First-principles data

We ran harmonic transition-state theory on RPBE//rev-vdW-DF2 on the surface reaction Si2H6(ads) → 2 SiH3(ads) on Mo(110) with 2.3 preadsorbed Cp ligands per nm² (1.75 nm² surface supercell) (remark: the path may rise further; any barrier to entering the layer is left out; only an estimate, as no saddle converged) and found that its log10 γ (reaction probability per gas-phase collision with the surface, no blocking by the layer, 300 °C) is -9.3.

We ran harmonic transition-state theory on optB88-vdW//rev-vdW-DF2 on SiH(CH3)3* → Si(CH3)3* + H* on Ru(0001) precovered with 5.9 CH3/nm² (1.02 nm² surface supercell) (remark: the same calculation in rev-vdW-DF2 missed its lab check on clean surfaces' barriers; any barrier to entering the layer is left out; may be too fast, as any rise to the separated fragments isn't counted) and found that its log10 γ (reaction probability per gas-phase collision with the surface, no blocking by the layer, 300 °C) is -1.5.